r²SCAN-L run on Cd3HgSn4S4 [Cm], +1% uniaxial strain along [001] finished: calculated band gap = 0.0 eV
PBEsol run on monoclinic CdPt2Si2 [#12] finished: lowest optical phonon at the zone centre (negative if imaginary) = 60.81 cm⁻¹